Simulation summary

| compound | symmetry | functional | result |
|---|---|---|---|
| Fe15GaGe4 | P4/mmm | r2SCAN meta-GGA | average Bader charge of Fe 0.13 e; average Bader charge of Ga -0.11 e; average Bader charge of Ge -0.48 e |
| CsAgTeS3 | P21/c | r²SCAN+rVV10 | average Bader charge of Cs 0.82 e; average Bader charge of Ag 0.37 e; average Bader charge of Te 1.23 e; average Bader charge of S -0.81 e |
| Ge$_{2}$O$_{8}$Ra$_{3}$Zn | P$\bar{3}$m1, No. 164 | r2SCAN meta-GGA | average Bader charge of Ra 1.64 e; average Bader charge of Zn 1.42 e; average Bader charge of Ge 2.35 e; average Bader charge of O -1.38 e |
| Ag$_{2}$Cl$_{2}$HgSe | Cmc2$_{1}$, No. 36 | r²SCAN+rVV10 | average Bader charge of Ag 0.53 e; average Bader charge of Hg 0.50 e; average Bader charge of Se -0.32 e; average Bader charge of Cl -0.62 e |